{"compound": "Pd₄Ca₄Ge₃", "space_group": "C2/c", "method": "r²SCAN", "Ca 3d projected DOS at the Fermi level (states/eV per Ca atom)": 0.25, "Pd 4d projected DOS at the Fermi level (states/eV per Pd atom)": 0.21, "Ge 4s projected DOS at the Fermi level (states/eV per Ge atom)": 0.029, "Ge 4p projected DOS at the Fermi level (states/eV per Ge atom)": 0.54}
{"compound": "GaPd₁₄Mg", "space_group": "P4/mmm", "method": "r²SCAN", "Pd 4d projected DOS at the Fermi level (states/eV per Pd atom)": 1.19, "Ga 4s projected DOS at the Fermi level (states/eV per Ga atom)": 0.086, "Ga 4p projected DOS at the Fermi level (states/eV per Ga atom)": 0.19}
{"compound": "CaIrPtGa2", "space_group": "P4/nmm", "method": "r²SCAN", "Ca 3d projected DOS at the Fermi level (states/eV per Ca atom)": 0.22, "Ir 5d projected DOS at the Fermi level (states/eV per Ir atom)": 0.41, "Pt 5d projected DOS at the Fermi level (states/eV per Pt atom)": 0.16, "Ga 4s projected DOS at the Fermi level (states/eV per Ga atom)": 0.067, "Ga 4p projected DOS at the Fermi level (states/eV per Ga atom)": 0.31}
{"compound": "Ba2CaPd3Bi4", "space_group": "P-4m2", "method": "r2SCAN+rVV10", "Ba 5d projected DOS at the Fermi level (states/eV per Ba atom)": 0.27, "Ca 3d projected DOS at the Fermi level (states/eV per Ca atom)": 0.33, "Pd 4d projected DOS at the Fermi level (states/eV per Pd atom)": 0.38, "Bi 6s projected DOS at the Fermi level (states/eV per Bi atom)": 0.026, "Bi 6p projected DOS at the Fermi level (states/eV per Bi atom)": 0.54}
{"compound": "AlGa₈Y₂", "space_group": "P4/mmm", "method": "r²SCAN", "Y 4d projected DOS at the Fermi level (states/eV per Y atom)": 0.37, "Ga 4s projected DOS at the Fermi level (states/eV per Ga atom)": 0.094, "Ga 4p projected DOS at the Fermi level (states/eV per Ga atom)": 0.25, "Al 3p projected DOS at the Fermi level (states/eV per Al atom)": 0.12}
{"compound": "Sn₃PdSr", "space_group": "I4mm", "method": "r²SCAN", "Sr 4d projected DOS at the Fermi level (states/eV per Sr atom)": 0.21, "Pd 4d projected DOS at the Fermi level (states/eV per Pd atom)": 0.19, "Sn 5s projected DOS at the Fermi level (states/eV per Sn atom)": 0.060, "Sn 5p projected DOS at the Fermi level (states/eV per Sn atom)": 0.37}
{"compound": "GaV₂N", "space_group": "R3m", "method": "r²SCAN", "V 3d projected DOS at the Fermi level (states/eV per V atom)": 1.12, "Ga 4s projected DOS at the Fermi level (states/eV per Ga atom)": 0.010, "Ga 4p projected DOS at the Fermi level (states/eV per Ga atom)": 0.091, "N 2p projected DOS at the Fermi level (states/eV per N atom)": 0.086}
{"compound": "InZnAg₂Mg", "space_group": "P3m1", "method": "r²SCAN", "Ag 4d projected DOS at the Fermi level (states/eV per Ag atom)": 0.034, "Zn 3d projected DOS at the Fermi level (states/eV per Zn atom)": 0.005, "In 5s projected DOS at the Fermi level (states/eV per In atom)": 0.049, "In 5p projected DOS at the Fermi level (states/eV per In atom)": 0.52}